DFT results

At the HSE06 level, GeSi5 (space group C2/m, no. 12) (-2% axial strain in the [010] direction) shows a calculated band-gap energy of 0.95 eV.

According to SCAN, AlGa2In3As6 (space group Cm, no. 8) has a calculated band-gap energy of 0.27 eV.